Relaxed structures from a DFT study of CH3 adsorbed on Al/Ni-terminated NiAl(110) precovered with 5.3 Al(CH3) per nm²

They can include metastable forms and reference structures, such as a clean host or a free molecule. Learned potentials proposed many of the starting structures, and made any amorphous part.

A slab (Al37C6H18Ni32), relaxed in rev-vdW-DF2 with the first 32 atoms held:
93
Lattice="9.9787 0 0 -3.3262 9.408 0 0 0 22.5" pbc="T T F"
Ni 0 0 6
Al 2.495 0 6
Ni 4.989 0 6
Al 7.484 0 6
Al -0.832 2.352 6
Ni 1.663 2.352 6
Al 4.158 2.352 6
Ni 6.652 2.352 6
Ni -1.663 4.704 6
Al 0.832 4.704 6
Ni 3.326 4.704 6
Al 5.821 4.704 6
Al -2.495 7.056 6
Ni 0 7.056 6
Al 2.495 7.056 6
Ni 4.989 7.056 6
Al 0.832 1.176 8.037
Ni 3.326 1.176 8.037
Al 5.821 1.176 8.037
Ni 8.316 1.176 8.037
Ni 0 3.528 8.037
Al 2.495 3.528 8.037
Ni 4.989 3.528 8.037
Al 7.484 3.528 8.037
Al -0.832 5.88 8.037
Ni 1.663 5.88 8.037
Al 4.158 5.88 8.037
Ni 6.653 5.88 8.037
Ni -1.663 8.232 8.037
Al 0.832 8.232 8.037
Ni 3.326 8.232 8.037
Al 5.821 8.232 8.037
Ni 5.003 0.034 10.05
Ni 1.666 2.348 10.046
Al 0.816 4.695 10.012
Al 5.797 4.668 10.044
Ni 5.004 7.053 10.046
Ni 6.663 2.334 10.066
Al 9.146 2.316 10.085
Al 4.17 2.388 10.052
Ni 3.3 4.722 10.064
Ni 8.299 4.688 10.052
Ni 0.018 7.047 10.052
Al -2.467 7.064 10.067
Al 2.516 7.098 10.058
Ni -3.314 9.387 10.147
Al -0.838 9.387 10.073
Al 4.177 9.397 10.125
Ni 3.346 1.236 11.978
Ni 0.005 3.579 12.004
Ni 6.641 5.83 11.953
Ni 1.596 5.9 11.952
Al 0.935 1.164 12.145
Al 5.856 1.165 12.095
Al 7.496 3.51 12.098
Al 2.428 3.587 12.139
Al 4.15 5.874 12.052
Al 0.799 8.294 12.09
Ni 4.954 3.519 12.227
Al -0.851 5.878 12.195
Ni -1.631 8.159 12.152
Al 5.831 8.153 12.151
Ni 8.455 1.152 12.281
Ni 3.259 8.175 12.28
Al 4.071 2.204 13.988
Al -0.67 2.548 14
Al 5.884 4.838 13.966
Al 2.401 6.757 13.974
Al 7.454 0.017 14.092
C -1.164 7.614 14.091
H -1.074 6.567 14.448
H -0.301 8.156 14.514
H -2.078 8.01 14.565
C 3.858 1.959 15.93
C -0.36 2.885 15.914
C 6.051 5.121 15.909
C 2.173 6.352 15.887
H 0.294 3.762 16.037
H 2.033 5.268 16.019
C 7.377 0.005 16.069
H 6.642 6.025 16.125
H 3.407 0.978 16.151
H 3.193 2.735 16.345
H 1.28 6.855 16.291
H 0.128 2.023 16.398
H 6.553 4.268 16.391
H 5.063 5.234 16.384
H 3.055 9.119 16.433
H 7.619 0.988 16.497
H 4.819 2.023 16.462
H 8.684 3.089 16.458
H 3.038 6.662 16.491
H 4.779 8.689 16.47

A slab (Al37C6H18Ni32), relaxed in rev-vdW-DF2 with the first 32 atoms held:
93
Lattice="9.9787 0 0 -3.3262 9.408 0 0 0 22.5" pbc="T T F"
Ni 0 0 6
Al 2.495 0 6
Ni 4.989 0 6
Al 7.484 0 6
Al -0.832 2.352 6
Ni 1.663 2.352 6
Al 4.158 2.352 6
Ni 6.652 2.352 6
Ni -1.663 4.704 6
Al 0.832 4.704 6
Ni 3.326 4.704 6
Al 5.821 4.704 6
Al -2.495 7.056 6
Ni 0 7.056 6
Al 2.495 7.056 6
Ni 4.989 7.056 6
Al 0.832 1.176 8.037
Ni 3.326 1.176 8.037
Al 5.821 1.176 8.037
Ni 8.316 1.176 8.037
Ni 0 3.528 8.037
Al 2.495 3.528 8.037
Ni 4.989 3.528 8.037
Al 7.484 3.528 8.037
Al -0.832 5.88 8.037
Ni 1.663 5.88 8.037
Al 4.158 5.88 8.037
Ni 6.653 5.88 8.037
Ni -1.663 8.232 8.037
Al 0.832 8.232 8.037
Ni 3.326 8.232 8.037
Al 5.821 8.232 8.037
Ni 4.987 0.006 10.048
Al 4.143 2.356 10.017
Ni -1.664 4.708 10.048
Al 0.836 4.7 10.042
Al 2.492 7.054 10.024
Al 7.495 0.028 10.058
Al 9.133 2.325 10.056
Ni 1.664 2.358 10.072
Ni 6.636 2.358 10.056
Ni 3.312 4.679 10.083
Al 5.824 4.738 10.058
Al -2.491 7.046 10.118
Ni -0.028 7.061 10.066
Ni 5 7.079 10.054
Ni -3.311 9.402 10.078
Al -0.838 9.394 10.075
Ni 1.675 5.86 11.933
Ni 3.321 1.254 11.987
Ni 0.027 3.514 11.974
Ni 4.909 3.546 11.959
Al 7.485 3.523 12.035
Ni 3.307 8.257 11.982
Al 0.837 1.176 12.103
Al 5.74 1.235 12.149
Al 4.114 5.939 12.108
Al 0.905 8.199 12.114
Al 5.84 8.227 12.085
Ni 8.251 1.161 12.225
Al -0.79 5.816 12.16
Ni 6.602 5.826 12.245
Ni -1.553 8.221 12.234
Al 2.474 3.538 12.755
Al 2.671 0.188 13.968
Al -0.785 2.493 13.961
Al 5.761 4.413 13.967
Al 4.057 9.211 13.983
Al 7.437 7.093 14.06
C 2.433 4.013 14.732
H 2.992 4.947 14.915
H 1.401 4.206 15.06
H 2.865 3.229 15.374
C 3.074 0.382 15.885
C -0.701 2.668 15.922
C 5.733 3.994 15.888
C 3.852 8.943 15.921
H 3.901 1.096 16.019
H 5.428 2.945 16.034
C 7.367 7.142 16.035
H 3.388 7.963 16.118
H -0.661 3.726 16.225
H 0.207 2.182 16.314
H 6.723 4.131 16.347
H 0.053 8.826 16.322
H 6.526 0.309 16.357
H 8.406 2.205 16.407
H 5.013 4.626 16.43
H 6.437 6.701 16.42
H -2.54 8.172 16.415
H 4.817 8.98 16.448
H 2.214 0.756 16.463
H -1.768 6.574 16.463

A slab (Al37C6H18Ni32), relaxed in rev-vdW-DF2 with the first 32 atoms held:
93
Lattice="9.9787 0 0 -3.3262 9.408 0 0 0 22.5" pbc="T T F"
Ni 0 0 6
Al 2.495 0 6
Ni 4.989 0 6
Al 7.484 0 6
Al -0.832 2.352 6
Ni 1.663 2.352 6
Al 4.158 2.352 6
Ni 6.652 2.352 6
Ni -1.663 4.704 6
Al 0.832 4.704 6
Ni 3.326 4.704 6
Al 5.821 4.704 6
Al -2.495 7.056 6
Ni 0 7.056 6
Al 2.495 7.056 6
Ni 4.989 7.056 6
Al 0.832 1.176 8.037
Ni 3.326 1.176 8.037
Al 5.821 1.176 8.037
Ni 8.316 1.176 8.037
Ni 0 3.528 8.037
Al 2.495 3.528 8.037
Ni 4.989 3.528 8.037
Al 7.484 3.528 8.037
Al -0.832 5.88 8.037
Ni 1.663 5.88 8.037
Al 4.158 5.88 8.037
Ni 6.653 5.88 8.037
Ni -1.663 8.232 8.037
Al 0.832 8.232 8.037
Ni 3.326 8.232 8.037
Al 5.821 8.232 8.037
Ni 0.024 0.038 10.032
Ni 6.653 2.342 10.049
Al 0.811 4.659 10.037
Al 5.81 4.691 10.013
Al -2.472 7.095 10.045
Ni 0.013 7.052 10.035
Ni 1.683 2.341 10.072
Al 4.158 2.326 10.083
Al -0.821 2.374 10.053
Ni 3.323 4.706 10.083
Ni 8.299 4.708 10.053
Ni 4.999 7.022 10.085
Al 2.528 7.063 10.079
Al -0.81 9.398 10.117
Ni 1.664 9.399 10.115
Al 4.152 9.378 10.065
Ni 1.626 5.813 11.937
Ni 6.628 5.885 11.93
Ni 8.328 1.202 11.984
Ni 5.003 3.585 12.005
Al -0.829 5.86 12.033
Al 0.876 1.159 12.086
Al 5.917 1.161 12.142
Al 2.507 3.517 12.107
Al 7.421 3.571 12.142
Al 0.848 8.154 12.131
Ni 3.36 8.198 12.107
Al 5.836 8.301 12.057
Ni -0.056 3.477 12.221
Ni 3.461 1.157 12.264
Ni -1.697 8.172 12.257
Al 4.175 5.889 12.353
Al 9.053 2.149 13.99
Al 4.309 2.557 13.991
Al 0.842 4.8 13.955
Al 7.432 6.753 13.953
Al 2.479 0.013 14.078
C 3.811 7.108 14.062
H 3.206 8.05 14.105
H 3.214 6.39 14.648
H 4.746 7.315 14.605
C 8.856 1.899 15.933
C 4.602 2.883 15.911
C 1.001 5.128 15.896
C 7.227 6.353 15.87
H 5.188 3.805 16.048
H 6.865 5.32 15.995
H 1.006 6.21 16.107
C -0.916 9.398 16.054
H 8.422 0.91 16.15
H 1.939 4.71 16.295
H 5.157 2.052 16.376
H 8.181 2.662 16.355
H -1.795 6.447 16.406
H 6.502 7.024 16.359
H -1.879 9.02 16.425
H 2.57 0.99 16.482
H -0.159 1.973 16.461
H 3.657 3.002 16.464
H 0.167 4.675 16.453
H -0.124 8.741 16.452

A slab (Al37C6H18Ni32), relaxed in rev-vdW-DF2 with the first 32 atoms held:
93
Lattice="9.9787 0 0 -3.3262 9.408 0 0 0 22.5" pbc="T T F"
Ni 0 0 6
Al 2.495 0 6
Ni 4.989 0 6
Al 7.484 0 6
Al -0.832 2.352 6
Ni 1.663 2.352 6
Al 4.158 2.352 6
Ni 6.652 2.352 6
Ni -1.663 4.704 6
Al 0.832 4.704 6
Ni 3.326 4.704 6
Al 5.821 4.704 6
Al -2.495 7.056 6
Ni 0 7.056 6
Al 2.495 7.056 6
Ni 4.989 7.056 6
Al 0.832 1.176 8.037
Ni 3.326 1.176 8.037
Al 5.821 1.176 8.037
Ni 8.316 1.176 8.037
Ni 0 3.528 8.037
Al 2.495 3.528 8.037
Ni 4.989 3.528 8.037
Al 7.484 3.528 8.037
Al -0.832 5.88 8.037
Ni 1.663 5.88 8.037
Al 4.158 5.88 8.037
Ni 6.653 5.88 8.037
Ni -1.663 8.232 8.037
Al 0.832 8.232 8.037
Ni 3.326 8.232 8.037
Al 5.821 8.232 8.037
Ni 1.666 2.348 10.046
Al 0.816 4.695 10.011
Al 5.798 4.668 10.044
Ni 5.004 7.052 10.046
Ni 5.003 0.034 10.051
Ni 6.663 2.333 10.066
Al 9.147 2.315 10.085
Al 4.17 2.388 10.052
Ni 3.3 4.722 10.064
Ni 8.299 4.687 10.051
Ni 0.019 7.047 10.052
Al -2.466 7.064 10.067
Al 2.516 7.098 10.058
Ni -3.314 9.387 10.147
Al -0.838 9.387 10.073
Al 4.177 9.396 10.126
Ni 3.346 1.236 11.978
Ni 0.006 3.579 12.004
Ni 6.642 5.83 11.954
Ni 1.596 5.9 11.951
Al 0.935 1.165 12.146
Al 5.857 1.165 12.097
Al 7.496 3.51 12.097
Al 2.428 3.587 12.139
Al 4.151 5.874 12.052
Al 0.798 8.294 12.091
Ni 4.955 3.519 12.227
Al -0.851 5.877 12.192
Ni -1.63 8.16 12.153
Al 5.832 8.152 12.15
Ni 8.456 1.152 12.283
Ni 3.258 8.174 12.281
Al 4.071 2.205 13.989
Al -0.672 2.55 14
Al 5.886 4.838 13.966
Al 2.4 6.755 13.974
Al 7.458 0.013 14.092
C -1.161 7.625 14.093
H -1.073 6.578 14.451
H -0.296 8.164 14.514
H -2.073 8.025 14.568
C 3.86 1.959 15.93
C -0.367 2.898 15.914
C 6.055 5.12 15.909
C 2.169 6.342 15.885
H 0.257 3.798 16.033
H 2.056 5.253 16.013
H 6.682 6 16.125
C 4.065 9.393 16.069
H 3.39 0.987 16.15
H 1.259 6.82 16.282
H 0.152 2.054 16.395
H 3.215 2.748 16.351
H 6.518 4.248 16.397
H 5.07 5.276 16.377
H 3.061 9.131 16.436
H 7.672 0.953 16.508
H 4.826 2 16.457
H 8.671 3.07 16.461
H 3.019 6.673 16.497
H 4.769 8.638 16.459

A slab (Al37C6H18Ni32), relaxed in rev-vdW-DF2 with the first 32 atoms held:
93
Lattice="9.9787 0 0 -3.3262 9.408 0 0 0 22.5" pbc="T T F"
Ni 0 0 6
Al 2.495 0 6
Ni 4.989 0 6
Al 7.484 0 6
Al -0.832 2.352 6
Ni 1.663 2.352 6
Al 4.158 2.352 6
Ni 6.652 2.352 6
Ni -1.663 4.704 6
Al 0.832 4.704 6
Ni 3.326 4.704 6
Al 5.821 4.704 6
Al -2.495 7.056 6
Ni 0 7.056 6
Al 2.495 7.056 6
Ni 4.989 7.056 6
Al 0.832 1.176 8.037
Ni 3.326 1.176 8.037
Al 5.821 1.176 8.037
Ni 8.316 1.176 8.037
Ni 0 3.528 8.037
Al 2.495 3.528 8.037
Ni 4.989 3.528 8.037
Al 7.484 3.528 8.037
Al -0.832 5.88 8.037
Ni 1.663 5.88 8.037
Al 4.158 5.88 8.037
Ni 6.653 5.88 8.037
Ni -1.663 8.232 8.037
Al 0.832 8.232 8.037
Ni 3.326 8.232 8.037
Al 5.821 8.232 8.037
Ni 9.974 0.001 10.046
Al 0.806 4.67 10.044
Ni 3.318 4.717 10.046
Al -0.835 9.391 10.011
Ni 4.975 0.015 10.052
Ni 1.689 2.333 10.064
Al -0.801 2.376 10.052
Al 4.19 2.386 10.058
Ni 6.68 2.376 10.05
Al 5.804 4.718 10.125
Ni 8.295 4.708 10.065
Ni -0.01 7.035 10.051
Al 7.45 7.043 10.085
Al 2.493 7.085 10.067
Ni 4.965 7.061 10.147
Al 4.14 9.395 10.073
Ni 3.368 1.119 11.952
Ni 8.366 1.215 11.977
Ni 1.62 5.854 11.954
Ni -1.617 8.254 12.004
Al 0.909 1.133 12.139
Al 5.891 1.166 12.09
Al 2.491 3.519 12.052
Al 7.462 3.558 12.095
Al -0.853 5.885 12.098
Al 5.775 8.326 12.145
Ni 0.003 3.492 12.227
Al 4.08 5.863 12.151
Al 0.835 8.213 12.193
Ni 3.247 8.238 12.152
Ni 4.958 3.445 12.281
Ni 6.583 6.004 12.282
Al 3.906 2.163 13.975
Al 9.038 2.221 13.988
Al 0.936 4.81 13.966
Al -2.363 7.274 14
Al 5.847 4.681 14.092
C 2.583 8.501 14.092
H 1.565 8.238 14.449
H 6.132 0.088 14.514
H 3.261 7.773 14.567
C 3.594 1.811 15.886
C 8.877 1.937 15.929
C 1.143 5.063 15.909
C -2.143 7.678 15.914
H 2.604 1.346 16.016
H -1.53 8.585 16.034
H 8.112 1.174 16.149
C 5.861 4.604 16.069
H 1.751 5.956 16.127
H 4.346 1.11 16.283
H -0.145 1.583 16.348
H 5.926 3.567 16.432
H 1.631 4.193 16.376
H 0.165 5.194 16.399
H 6.862 7.855 16.399
H 3.627 2.724 16.497
H 8.601 2.861 16.46
H 4.93 5.039 16.47
H 6.7 5.169 16.499
H -1.641 6.863 16.457

A slab (Al37C5H15Ni32), relaxed in rev-vdW-DF2 with the first 32 atoms held:
89
Lattice="9.9787 0 0 -3.3262 9.408 0 0 0 22.5" pbc="T T F"
Ni 0 0 6
Al 2.495 0 6
Ni 4.989 0 6
Al 7.484 0 6
Al -0.832 2.352 6
Ni 1.663 2.352 6
Al 4.158 2.352 6
Ni 6.652 2.352 6
Ni -1.663 4.704 6
Al 0.832 4.704 6
Ni 3.326 4.704 6
Al 5.821 4.704 6
Al -2.495 7.056 6
Ni 0 7.056 6
Al 2.495 7.056 6
Ni 4.989 7.056 6
Al 0.832 1.176 8.037
Ni 3.326 1.176 8.037
Al 5.821 1.176 8.037
Ni 8.316 1.176 8.037
Ni 0 3.528 8.037
Al 2.495 3.528 8.037
Ni 4.989 3.528 8.037
Al 7.484 3.528 8.037
Al -0.832 5.88 8.037
Ni 1.663 5.88 8.037
Al 4.158 5.88 8.037
Ni 6.653 5.88 8.037
Ni -1.663 8.232 8.037
Al 0.832 8.232 8.037
Ni 3.326 8.232 8.037
Al 5.821 8.232 8.037
Ni 4.991 0.006 10.048
Al 4.148 2.357 10.019
Al 0.836 4.701 10.036
Ni 3.336 4.707 10.045
Al 2.492 7.056 10.044
Al 7.495 0.032 10.068
Ni 1.653 2.337 10.05
Al 9.131 2.328 10.066
Ni 6.642 2.366 10.063
Ni -1.662 4.704 10.065
Al 5.83 4.739 10.073
Al -2.489 7.045 10.125
Ni -0.018 7.051 10.086
Ni 4.997 7.077 10.067
Al -0.839 9.379 10.073
Ni 6.657 9.39 10.065
Ni 3.333 1.207 11.981
Ni 0.028 3.522 11.998
Ni 4.914 3.548 11.985
Ni 1.661 5.849 11.964
Ni 3.322 8.267 12.002
Al 0.834 1.161 12.087
Al 5.755 1.233 12.141
Al 7.477 3.526 12.073
Al 4.095 5.937 12.139
Al 0.915 8.201 12.134
Al 5.843 8.229 12.092
Ni 8.276 1.185 12.248
Al 2.473 3.52 12.195
Al -0.795 5.821 12.171
Ni 6.603 5.831 12.262
Ni -1.545 8.223 12.257
Al 2.644 0.208 13.983
Al -0.719 2.505 13.984
Al 5.703 4.468 13.987
Al 4.068 9.245 13.998
Al 7.44 7.093 14.08
C 2.978 0.531 15.895
C -0.585 2.725 15.936
C 5.489 4.072 15.902
C 3.863 9.049 15.945
H 3.684 1.368 16.006
H 5.313 2.994 16.039
C 7.366 7.118 16.056
H 0.109 3.542 16.187
H 3.387 8.085 16.188
H 6.551 0.444 16.348
H 4.615 4.606 16.312
H 2.059 0.796 16.439
H -0.217 1.805 16.417
H 8.412 2.958 16.379
H 6.376 6.814 16.426
H 0.089 9.052 16.381
H 6.368 4.357 16.498
H -1.871 6.415 16.471
H -2.388 8.114 16.465
H 4.83 9.097 16.469
